formula  symmetry  method  average distance from As to its 5 nearest neighbors [angstrom]
ordered YRu2GeAs0.5P0.5  Amm2  DFT-r2SCAN  2.438